Calculations on NiIrRu4 (space group P3m1) with r2SCAN+rVV10 yield an E_f of 0.1 eV per atom.